First-principles data

Formula & System & Functional & Remark & Result \\
\hline
bare RuAl(110) & surface Ru atom (bonded to H, 6 Al and 4 Ru; level with the adsorbate-free surface's top heavy atom; one of 2 alike) beside reacted GeH4 (split into GeH2 (on Ru) and 2 × H (on Ru)), coverage 1.00 per nm² & PBEsol ΔSCF on r²SCAN+rVV10 geometries & its lab check passed, but had no case like this; other products may be lower & Ru 3d5/2 binding energy shift relative to the substrate peak -0.03 eV \\
bare W(110) & Ru atom (in C5H5Ru; bonded to 5 C, and to 4 W of the surface) of the adsorbed product of the step RuCp2 → Ru(C5H5)* + C5H5*, coverage 0.88 per nm² & PBEsol ΔSCF on r²SCAN+rVV10 geometries & not checked against measurements; the product may have lower forms; less sure for a transition metal in a compound & core-level Ru 3d5/2 binding-energy shift (relative to Ru bonded to 10 C in gaseous RuCp2, after adding the adsorbate-free surface's work function) -1.22 eV \\
SiO$_{2}$(101) (α-cristobalite, single SiOH: 4.9 nm⁻²) & Ru atom (in C7H5O2Ru; bonded to 7 C, and to O of the surface) of the adsorbed product of the step O-H* + RuCpEt(CO)2 → O-Ru(C5H5)(CO)2* + C2H6, surface coverage 0.61 nm⁻² & PBEsol ΔSCF on r²SCAN+rVV10 geometries & not checked against measurements; the product may have lower forms; less sure for a transition metal in a compound & core-level Ru 3d5/2 binding-energy shift (relative to Ru bonded to 8 C in gaseous RuCpEt(CO)2) 1.10 eV \\
clean Cu(111) & Ru atom (bonded to 4 O, and to Cu of the surface) of intact adsorbed RuO4, surface coverage 1.14 nm⁻² & RPBE ΔSCF on r²SCAN+rVV10 geometries & not checked against measurements; less sure for a transition metal in a compound & Ru 3d5/2 binding energy shift relative to Ru bonded to 4 O in gas-phase RuO$_{4}$, with the work function of the adsorbate-free surface added -8.84 eV \\